{"formula": "single rhodium solute atom on a substitutional site 4.4 Å below the (110) surface of molybdenum", "xc": "BEEF-vdW on rescaled rev-vdW-DF2 geometries", "remark": "the same calculation in rev-vdW-DF2 missed its lab check on pure metals", "E_f(Rh_Mo) with respect to solid Rh and Mo [eV]": 0.54}
{"formula": "gas-phase reaction WCl6 + NH3 → WCl5(NH2) + HCl", "xc": "CCSD(T)//PBE0-D3(BJ)", "remark": "not checked against measurements; the barrier from the reactants' complex may be much higher", "single-step enthalpy barrier at 298 K from separated reactants [kJ/mol]": 74.6}
{"formula": "Ge (Fd-3m) doped with 0.463 at.% substitutional Sb (2.0×10²⁰ cm⁻³)", "case": "periodic array of neutral dopants, at the undoped r2SCAN lattice, no spin-orbit coupling, conduction band edge taken at L", "xc": "r²SCAN", "remark": "not checked against measurements", "rigid-band E_F − E_CBM of the pure host at equal electron concentration [eV]": 0.211, "g(E_F) of the undoped host in the rigid-band model at equal electron concentration [per eV per cm³]": 1.6e+21}
{"formula": "P42/nmc tetragonal ZrO2 containing 9.38% aluminum and 9.38% vanadium on the metal sites", "case": "stress-free, one quasi-random Zr26Al3V3O64 cell", "xc": "r2SCAN+rVV10", "remark": "the tetragonal cell is distorted, and is tetragonal only on average", "density [g/cm³]": 5.685}
{"formula": "polar orthorhombic (space group No. 29) HfO2 with Zr on 50% of cation sites, the dopants arranged to fill adjacent cation planes normal to c in turn", "case": "stress-free, Hf16Zr16O64 cell, uniform polarization reversal with oxygen crossing the cation planes, through Pbcm", "xc": "HSE06 on r2SCAN+rVV10 geometries", "theoretical band-gap energy (at the transition state) [eV]": 5.68}
{"formula": "W(110) (bare) versus SiOCH, represented by methylated amorphous SiO2 with 2.8 Si–CH3 and 1.4 OH per nm²", "case": "initial uptake of bis(ethylcyclopentadienyl)ruthenium after the inhibitor 3-hexyne (100 Pa; a layer with a one-molecule gap in each cell wherever it stays), precursor at 10 Pa", "xc": "transition-state theory on optB88-vdW//r2SCAN+rVV10 (no better than guessing on published processes)", "remark": "r2SCAN+rVV10 missed its lab check on sticking probabilities; first steps on ideal surfaces, not a film's selectivity; one patch of a glass that a learned potential made; the limits are for a further step that takes 1 s or no time; the slab may have a lower form; this approach missed its lab check on selectivity; uptake on SiOCH may be too high; uptake on W(110) may be too low", "lower limit of log10 r_uptake(W(110)) − log10 r_uptake(SiOCH) at 150 °C": 10.3, "upper bound for the uptake rate on W(110) relative to that on SiOCH, as log10, at 150 °C": 14.0}
{"formula": "substitutional Fe on the W site with an adjacent H adatom in freestanding single-layer 2H-WSe2", "xc": "r2SCAN+rVV10", "remark": "the same atoms are lower as another defect; such values missed their lab check", "transition level ε(2−/1−) measured from the VBM [eV]": 2.29, "transition level ε(2−/1−) measured down from the CBM [eV]": -0.59, "(-1/-2) charge transition level relative to the vacuum level [eV]": -3.05}
{"formula": "elementary step NH2* → NH* + H* at the Ni/Si-terminated (111) surface of NiSi", "xc": "optB88-vdW//rev-vdW-DF2", "remark": "not checked against measurements", "energy change of the surface reaction, each species adsorbed on its own [eV]": -0.23}
{"formula": "C2H6* decomposition to 2 CH3* over silicon-terminated HfSi(210) (axis convention b < c < a)", "xc": "rev-vdW-DF2", "remark": "not checked against measurements", "energy change of the surface reaction, each species adsorbed on its own [eV]": 0.69}
{"formula": "monoclinic zirconia", "case": "Cu_Zr center, in its lowest form at each charge", "xc": "r²SCAN", "remark": "the supercell may bias an open shell's anisotropy; not checked against measurements", "lowest principal value of the defect elastic dipole, q = -2, Fermi energy at the valence-band maximum (expansion positive) [eV]": -2.2, "middle principal elastic dipole moment at charge -2, Fermi level at VBM (sign convention: positive expands the crystal) [eV]": 2.4, "maximum eigenvalue of the elastic dipole tensor P_ij for q = -2 and E_F = E_VBM (positive = expansive) [eV]": 6.6}
{"formula": "trigonal Cu2Al3", "sg": "P-3m1", "case": "Cl substituting for Al in an off-center position, the 2d Al site", "xc": "RPBE", "remark": "not checked against measurements", "formation energy relative to the most stable Cl site in the extreme Cu-rich limit, where a native defect has zero formation energy [eV]": 0.01, "formation energy relative to the most stable Cl site in the extreme Al-rich limit, where a native defect has zero formation energy [eV]": 0.54, "ΔE_f relative to the most stable Cl site (midpoint chemical potentials) [eV]": 0.27}
{"formula": "gas-phase dissociative electron attachment e⁻ + Ru(dmbd)(CO)2 → Ru(CO)2⁻ + dmbd", "case": "dmbd: 2,3-dimethylbutadiene", "xc": "ωB97M-V//ωB97X-D3(BJ)", "remark": "not checked against measurements", "thermodynamic energy threshold E_thr at 0 K [eV]": 1.58}
{"formula": "gaseous GaCl2(OH2)⁺", "case": "singlet, cation of: aquadichlorogallium", "xc": "ωB97X-D3(BJ)", "Ga partial atomic charge (Hirshfeld) [e]": 0.71, "Hirshfeld charge per Cl atom [e]": -0.05, "Hirshfeld charge on the aqua ligand [e]": 0.38}
{"formula": "α-germanium telluride", "case": "Pb_Ge center", "xc": "r2SCAN+rVV10 with HSE06 band edges", "remark": "this method missed its lab check", "stable dopant charge state q (the only one) [e]": 0.00}
{"formula": "gas-phase dissociative ionization e⁻ + Mo(cod)(CO) → Mo(cod) + CO⁺ + 2 e⁻", "case": "cod: 1,5-cyclooctadiene", "xc": "r2SCAN-D4//ωB97X-D3(BJ)", "remark": "not checked against measurements", "thermodynamic energy threshold E_thr at 0 K [eV]": 15.51}
{"formula": "amorphous 1:1:4 indium-gallium-zinc oxide", "case": "O atom (of a hydroxyl; neighbours Ga at 1.94 Å (which has 5 O), Zn at 2.03 Å (4 O); H at 0.968 Å; 0.97 Å from the defect) at interstitial H (charge +1; as a hydroxyl; nearest metals Ga at 2.5 Å, Zn at 2.5 Å, Zn at 2.6 Å, Zn at 2.7 Å and In at 2.8 Å)", "xc": "LAK with a full core hole on r2SCAN geometries", "remark": "such values missed their lab check; a learned potential made the glass", "O K-edge XANES onset shift (same atom, with defect minus without) [eV]": 1.25, "O K-edge absorption centroid shift relative to the same atom without the defect [eV]": 0.75}
{"formula": "adsorbate-free W(110) surface", "case": "ordered monolayer of the amine C4H11N (R-NH2 → RNH2*, R = butyl), 4.04 molecules per nm², 2 per cell", "xc": "optB88-vdW on rev-vdW-DF2 geometries", "remark": "not checked against measurements", "ΔE_rxn per molecule (vs uncoated surface + gas, negative if favourable) [eV]": -1.50}
{"formula": "aqueous half-reaction [SnF2(OH)2(H2O)2] + 2 H⁺ + 2 e⁻ ⇌ [SnF2(H2O)] + 3 H2O", "xc": "ωB97M-V/SMD//B3LYP-D4 with no outer waters", "remark": "this method missed its lab check; the method's mean absolute error on like measurements is 0.49 V", "standard electrode potential relative to the standard hydrogen electrode (SHE) [V]": 0.39}
{"formula": "neutral Sc atom interacting with a neutral Kr atom in vacuum", "case": "lowest electronic state found, spin-unrestricted", "xc": "scalar-relativistic r2SCAN", "N_α − N_β at R = 2 Å": 1}
{"formula": "one W atom on free-standing pristine monolayer 1T-PtS2", "case": "at the transition state for passing through", "xc": "r2SCAN+rVV10", "atom–sheet distance, measured from the sheet's mid-plane [Å]": 0.06, "Bader charge on the W atom [e]": 1.62, "Hirshfeld spin population of W, N↑ − N↓ [Bohr magnetons]": 0.00, "N↑ − N↓ [Bohr magnetons]": 0, "shortest W–S interatomic distance [Å]": 2.25, "shortest W–Pt interatomic distance [Å]": 2.43}
{"formula": "4H-SiC", "sg": "P63mc", "case": "interstitial N, 4H polytype, neutral, 1 unpaired electron, 1e20 defects/cm³, averaged over directions", "xc": "PBEsol (partly with r2SCAN force constants) + T-matrix and Boltzmann transport", "remark": "the same calculation in r2SCAN missed its lab check; leaves out scattering by the defect's spin or reorientation; from a small supercell, whose images affect the defect strongly", "κ_L (300 K, boundary MFP 20 nm) [W m-1 K-1]": 25.0, "κ_L (300 K, boundary MFP 100 nm) [W m-1 K-1]": 53.3, "κ_L (300 K, boundary MFP 1000 nm) [W m-1 K-1]": 96.8}
{"formula": "reaction TiCpCl3* → TiCl3* + (Cp)* on Si-terminated TiSi(210) (axes b < c < a)", "xc": "harmonic transition-state theory on r2SCAN+rVV10//rev-vdW-DF2", "remark": "the same calculation in rev-vdW-DF2 missed its lab check on barriers; DFT didn't follow the whole path", "log10 of the forward rate coefficient in s⁻¹ at 200 °C": 4.5, "log10 of the forward rate coefficient in s⁻¹ at 300 °C": 6.0, "log10 of the forward rate coefficient in s⁻¹ at 400 °C": 7.0, "log10 k_b (s⁻¹ per site, unit coverages) at 300 °C": 3.4, "log10 of the probability of reaction per surface impingement from the gas at 300 °C": 0.0}
{"formula": "additional phosphorus atom in the amorphous Ti37Al27C36 matrix", "case": "relaxed from the largest voids, mean over sites", "xc": "r²SCAN", "remark": "a learned potential made the glass", "magnetic moment of P at rest [Bohr magnetons]": 0.0, "nearest-neighbor distance of P in the relaxed structure [Å]": 2.27}
{"formula": "amorphous oxide of Ga and Zn in the atomic ratio 2:1", "case": "O atom (bonded to 3 Ga; 2.60 Å from the defect) at an O vacancy holding one H (charge -1; as H on metal; the missing O was bonded to 2 Ga and 2 Zn; nearest metals Ga at 1.1 Å, Ga at 1.7 Å, Zn at 2.5 Å, Ga at 3.2 Å and Zn at 3.4 Å)", "xc": "HSE06 on r2SCAN geometries", "remark": "such values missed their lab check; a learned potential made the glass; metals trap two of the electrons, and in HSE06 such forms are almost never as stable as charge +1; includes a lasting rearrangement of the glass", "¹⁷O C_Q [MHz]": 5.63}
{"formula": "hexagonal LaPdP", "sg": "P63/mmc", "case": "r2SCAN structure", "xc": "LAK", "average Fermi velocity [×10⁵ m/s]": 4.37}
{"formula": "rock salt GaN with Zn on 16.7% of the cation sites and Ti on 16.7% of the cation sites", "case": "stress-free, one quasi-random Ga32Zn8Ti8N48 cell", "xc": "LDA", "remark": "the same calculation in HSE06 missed its lab check", "theoretical band-gap energy (counting any defect levels) [eV]": 1.01}
{"formula": "reaction Al(EtCp)(CH3)2* → Al(CH3)2* + (EtCp)* on Al/Co-terminated CoAl(110)", "xc": "optB88-vdW//rev-vdW-DF2", "remark": "this method puts whole depositions too far uphill", "energy change of the surface reaction, each species adsorbed on its own [eV]": -0.12}
{"formula": "gaseous ReH2⁻", "case": "quintet, anion of: rhenium dihydride", "xc": "ωB97X-D3(BJ)", "Re–H distance (center to ligand) [Å]": 1.794, "θ_H-Re-H [deg]": 180}
{"formula": "one chlorine atom incorporated on the titanium sublattice of Ti5Si3 at 3.8 Å below the Si/Ti-terminated (0001) face", "xc": "r2SCAN+rVV10 on rescaled rev-vdW-DF2 geometries", "remark": "the same calculation in rev-vdW-DF2 missed its lab check on pure metals; the slab may have a lower magnetic state", "reaction energy for substituting Cl for Ti, consuming HCl(g) and yielding ½ H2(g) and Ti(s) [eV]": 4.83}
{"formula": "oxygen vacancy near the a-Al2O3/a-InGa3Zn2O8 interface", "case": "6.7 Å into the amorphous InGa3Zn2O8 from interface 2, total charge +1, reaction: H in the O vacancy → the vacancy + H on a nearby anion", "xc": "r²SCAN", "remark": "one path at one site in one model; an end point may not be fully relaxed; more than one step, with one saddle converged; the path dips below its end; the products have a lower arrangement; not checked against measurements", "barrier height for the reverse reaction [eV]": 1.54}
{"formula": "N2* ⟶ 2 N* on RuAl(100) with Al termination", "xc": "optB88-vdW//rev-vdW-DF2", "remark": "not checked against measurements", "energy change of the surface reaction, each species adsorbed on its own [eV]": -0.60}
{"formula": "gas-phase electron-impact dissociative ionization e + CHClBr → CHBr⁺ + Cl + 2e", "xc": "CCSD(T)//ωB97X-D3(BJ)", "remark": "not checked against measurements", "thermodynamic energy threshold E_thr at 0 K [eV]": 12.53}